Task: estimate the HSE06 result for Zr4HfCN4 (010) (space group Imm2) (9.1 Å slab) (remark: doubtful: it includes the strain energy of another functional's geometry).
Answer: surface energy 1.56 J/m²

Q: What does HSE06 give for a (100) thin film of MgSnN2 (magnesium tin nitride) (~9 Å slab cut parallel to {10-10} of the hexagonal parent structure, with Pb occupying the outermost Sn sites)?
A: The calculated smallest direct gap is 0.643 eV.

Task: estimate the PBEsol result for AlFeMnW (space group F-43m).
Answer: volume 12.2 Å³ per atom

Q: What does BEEF-vdW give for CdCu2SiS2Se2 (110) (space group Fmm2) (8.3 Å slab)?
A: The electron affinity is 5.34 eV.